Simulation summary

the Co7 Rh3 (110) surface (space group Amm2) (d_slab = 7.8 Å) was studied in HISS, where its calculated band gap equals 0.00 eV. the Mg1 S2 Zn1 (112̄0) surface (space group P3m1) (d_slab = 9.7 Å) was studied in HSE12, where its calculated band gap equals 4.38 eV. the Br1 Cs1 O3 (112̄0) surface (space group R3m) (d_slab = 6.4 Å) was studied in HISS+SOC, where its calculated band gap equals 6.97 eV. V2Co2Au (space group P4/mbm) was studied in HSE06 hybrid DFT, where its calculated band gap equals 0.00 eV.